First-principles data

VCr5Co4 (space group #123) | PET-OMat-S (machine-learned potential) | bulk modulus: 168 GPa